At the LAK on r2SCAN geometries level, InGaZnO4 (R3m) with Tl on 25% of the In sites (3.1×10²¹ cm⁻³) (crystal with Ga and Zn in separate layers, periodic array of neutral dopants, at the undoped r2SCAN lattice, no spin-orbit coupling) (remark: not checked against measurements) shows a doped-to-undoped conduction band velocity ratio at the filling level for one electron per dopant, corrected for supercell band folding of 0.98, a Bloch character of the unfolded conduction band at the filling level for one electron per dopant atom of 70 %, a site-projected CB weight on Tl (at the filling level for 1 electron/dopant) of 29 % and a contribution of the replaced host atom to the conduction band before doping, at the Fermi level for one electron per dopant of 5.9 %.